Calculations on Cu4ZrS4 [I-42m] with r2SCAN meta-GGA yield a maximum thickness-shear-mode (TSM) coupling coefficient k² of 0.3 %, a thin-film piezo coefficient e31f (max.) of 0.15 C/m² and a maximum piezoelectric energy-harvesting figure of merit (FOM) of 0.29 GPa. Calculations on AgCuAl2O4 [P-6m2] with r2SCAN meta-GGA yield a maximum thickness-shear-mode (TSM) coupling coefficient k² of 0.0 %, a thin-film piezo coefficient e31f (max.) of 0.02 C/m² and a maximum piezoelectric energy-harvesting figure of merit (FOM) of 0 GPa. Calculations on half-Heusler ScNiBi [F-43m] with r2SCAN meta-GGA yield a maximum thickness-shear-mode (TSM) coupling coefficient k² of 0.1 %, a thin-film piezo coefficient e31f (max.) of 0.14 C/m² and a maximum piezoelectric energy-harvesting figure of merit (FOM) of 0.1 GPa. With r2SCAN+rVV10 and r2SCAN, we obtain for Ca2ZnBi2 [Cmc21] a maximum thickness-shear-mode (TSM) coupling coefficient k² of 25.6 %, a thin-film piezo coefficient e31f (max.) of 1.75 C/m² and a maximum piezoelectric energy-harvesting figure of merit (FOM) of 9.7 GPa. With r2SCAN meta-GGA, we obtain for Cu2MgIn2S5 [Cm] a maximum thickness-shear-mode (TSM) coupling coefficient k² of 3.1 %, a thin-film piezo coefficient e31f (max.) of 0.33 C/m² and a maximum piezoelectric energy-harvesting figure of merit (FOM) of 1.2 GPa. Calculations on AgFe(SeO3)2 [Pna21] with r2SCAN+U and HSE06 yield a maximum thickness-shear-mode (TSM) coupling coefficient k² of 0.6 %, a thin-film piezo coefficient e31f (max.) of 0.14 C/m² and a maximum piezoelectric energy-harvesting figure of merit (FOM) of 0.19 GPa. Calculations on WMoTeSe3 [P-6m2] with r2SCAN+rVV10 and r2SCAN yield a maximum thickness-shear-mode (TSM) coupling coefficient k² of 0.2 %, a thin-film piezo coefficient e31f (max.) of 0.16 C/m² and a maximum piezoelectric energy-harvesting figure of merit (FOM) of 0.17 GPa. With r2SCAN meta-GGA, we obtain for Ti2Ru3As2 [R3m] a maximum thickness-shear-mode (TSM) coupling coefficient k² of 0.6 %, a thin-film piezo coefficient e31f (max.) of 0.79 C/m² and a maximum piezoelectric energy-harvesting figure of merit (FOM) of 1.3 GPa.